First-principles data

Within r2SCAN, an O atom (bonded to 2 In and 2 Ga; 2.80 Å from the defect) at an O vacancy holding one H (charge -1; as H on metal; the missing O was bonded to 2 Ga and 1 Zn; nearest metals In at 2.0 Å, In at 2.1 Å, In at 2.4 Å, Ga at 2.8 Å and Ga at 3.5 Å) in amorphous InGaZnO4 (remark: such values missed their lab check; a learned potential made the glass; it may ionize in a larger cell; metals trap two of the electrons, and in HSE06 such forms are almost never as stable as charge +1) is found to have a C_Q(¹⁷O) of -2.08 MHz and an electric-field-gradient (EFG) asymmetry η of 0.53.